Formula; Symmetry; Method; Result
LaSc2Pt4Al; R-3m; r2SCAN; "ε_2 at 0.5 eV excluding the intraband (Drude) term 38; ε_2 at 0.75 eV excluding the intraband (Drude) term 34; ε_2 at 1 eV excluding the intraband (Drude) term 46; ε_2 at 1.25 eV excluding the intraband (Drude) term 50; ε_2 at 1.5 eV excluding the intraband (Drude) term 45; ε_2 at 2 eV excluding the intraband (Drude) term 21"
gallium phosphide (GaP); P4_2/mnm; r2SCAN; "gallium electric field gradient (V_zz) 2.89 ×10²¹ V/m²; (V_xx − V_yy)/V_zz at the Ga site 0.23; Ga quadrupolar coupling magnitude 11.9 MHz; highest zero-field quadrupole resonance frequency of the Ga nuclei 6.02 MHz; phosphorus electric field gradient (V_zz) 0.102 ×10²¹ V/m²; (V_xx − V_yy)/V_zz at the P site 0.06"
Sr3CaSn4O12; Pm; r2SCAN; "m_e* at 3° from c 0.35 m0; electron effective mass along [010] 0.39 m0; effective electron mass at 3° to the a* axis 0.42 m0"
YZr2Cu4Si4; Immm; r2SCAN; electronic DOS at the Fermi energy 0.41 per eV per atom
CoNiZnAl; P4mm; r2SCAN; "nearest-neighbour bond length d(Co–Al) 2.45 Å; nearest-neighbour bond length d(Ni–Al) 2.47 Å; nearest-neighbour bond length d(Co–Zn) 2.48 Å"
Tm3Pt2Ga9; Immm; r2SCAN; volume 17.8 Å^3/atom
Sc2Pd2Ga3; C2/m; r2SCAN; "closest Ga–Ga contact distance 2.54 Å; nearest-neighbour bond length d(Pd–Ga) 2.54 Å; nearest-neighbour bond length d(Sc–Pd) 2.81 Å"
Sr2MnTeO6; P21/c; HSE06; "computed minimum direct band gap 2.57 eV; computed band gap with SOC 2.58 eV"
MgCoNiSn; F-43m; r2SCAN; "logarithmic volume derivative of the magnetic moment 0.90; bulk modulus 118 GPa"
NaLa2InSe4; P2/m; r2SCAN+rVV10; "selenium 4p occupation number per atom 4.7; occupied Se 4p band centre relative to the VBM -2.88 eV"
CoAuSe4; P2/m; r2SCAN; "nearest-neighbour bond length d(Co–Se) 2.39 Å; nearest-neighbour bond length d(Au–Se) 2.50 Å"
dmitryivanovite (monocalcium aluminate); -; r2SCAN; B_0 90 GPa
Ta6VMn5; Cmmm; r2SCAN; "tantalum 5d density of states at the Fermi energy per eV per tantalum atom 0.21; vanadium 3d density of states at the Fermi energy per eV per vanadium atom 0.88; manganese 3d density of states at the Fermi energy per eV per manganese atom 0.33"
SrB2S4; P2_1/c; r2SCAN; "strontium electric field gradient (V_zz) -3.18 ×10²¹ V/m²; (V_xx − V_yy)/V_zz at the Sr site 0.35; Sr quadrupolar coupling magnitude 23.5 MHz; highest zero-field quadrupole resonance frequency of the Sr nuclei 3.87 MHz"
K3ScNb2O8; P-3m1; r2SCAN; "energy above the convex hull 40 meV per atom; crystal binding energy relative to isolated atoms 5.83 eV atom⁻¹; calculated density 3.46 g/cc"
ScZrIn; P6_3/mmc; r2SCAN; "largest on-site spin moment (sphere-integrated) 0.73 μ_B; stabilization energy of the best altermagnetic state over the best competing magnetic state -42 meV per magnetic atom"
NaOs(PO4)2; C2/m; r2SCAN; "conduction-band density-of-states effective mass 12 m0; CB effective density of states at room temperature 1.1e+21 per cm³; energy separation to the next conduction band of the same spin 0.17 eV; effective mass of holes 3.0 m0; m_dh* 4.7 m0; N_v at room temperature 2.5e+20 per cm³"
Sc2AgAl; P4/mmm; r2SCAN; "lightness (L*) 79; a* (CIELAB colour) 3; b* 6; C* 7"
BeAlF5; C2/c; r2SCAN; average electron effective mass 0.60 m0
Ta6NbMo2; C2/m; r2SCAN; "average Bader charge of Ta 0.15 e; average Bader charge of Nb 0.41 e; average Bader charge of Mo -0.64 e"
Pd2IrTe4; C2/m; r2SCAN; (ρλ)_max (worst transport axis) 27.2 ×10⁻¹⁶ Ω m²
Pt6InAs; P4/mmm; r2SCAN; volume 15.9 Å^3/atom
Cs6HCl3F2; C2/m; r2SCAN+rVV10; "energy above the convex hull 40 meV per atom; crystal binding energy relative to isolated atoms 3.21 eV atom⁻¹; calculated density 3.86 g/cc"
Sr2MnTiO6; P4/mmm; HSE06; computed band gap 1.72 eV
BaAu6Sb2; P4/mmm; r2SCAN; "abs. cross section per particle volume (small sphere in water, 400–700 nm) 17 μm²/μm³; abs. cross section per particle volume (small sphere in water, 700–1350 nm) 6.4 μm²/μm³"
Y6ScAl2; C2/m; r2SCAN; B_0 49 GPa
Cu(O2)(SeO3); P2_12_12_1; r2SCAN shifted to the HSE06 gap; "computed optical absorption onset relative to E_g 0.06 eV; direct-transition absorption onset at α = 10 × 10⁴ cm⁻¹ 2.48 eV; direct absorption coefficient at 589 nm 0.00 per μm; theoretical maximum power conversion efficiency of a 0.5 μm thick solar cell from direct absorption 13.9 %"
V2Fe3; I4/mmm; r2SCAN; "real part of the dielectric constant at a wavelength of 633 nm 5.0; imaginary part of the relative permittivity at 633 nm 20"
Rb2Ag2PuTe4; C2/m; r2SCAN+rVV10; "hole eff. mass (b direction) 0.46 m0; m_h* along a 2.4 m0; hole effective mass m_h* normal to the (001) plane 18 m0"
CuNb2O6; P-1; r2SCAN; B_0 110 GPa
Y3Pt12Zn; P4/mmm; r2SCAN; electronic DOS at the Fermi energy 0.76 per eV per atom
BaZnIrO5; C2/c; r2SCAN; "Zn quadrupolar coupling magnitude 7.98 MHz; highest zero-field quadrupole resonance frequency of the Zn nuclei 2.33 MHz"